First-principles data

## splitting of surface-bound SiH3Cl into surface-bound SiH3 and one chlorine adatom on the molybdenum/silicon-terminated (110) face of tetragonal MoSi2
harmonic transition-state theory on rev-vdW-DF2 results
remark: this method missed its lab check on barriers; it probably has a faster way to split
log10(k_f/s⁻¹) at 200 °C: 11.6
log10(k_f/s⁻¹) at 300 °C: 11.8
log10(k_f/s⁻¹) at 400 °C: 11.9
log10 k_b (s⁻¹ per site, unit coverages) at 300 °C: 10.5
log10 of the probability of reaction per surface impingement from the gas at 300 °C: 0.0

## hcp Ru(0001) / C2/m CuAl(010) junction, lower crystal first, 11:1 ratio of surface cells, max. strain 2.7%, 5° between close-packed directions of adjacent crystals
PBEsol + Landauer transport results
remark: the same calculation in r2SCAN missed its lab check on sharp joins of pure metals; an idealized interface; a lower structure may exist
specific resistance: 3.70 fΩ m²
mean probability of electron backscattering into the lower Ru for incidence from that side: 87.6 %
mean electron reflection probability for incidence from the upper CuAl: 67.2 %
G/A (Landauer): 0.2092 ×10¹⁵ S/m²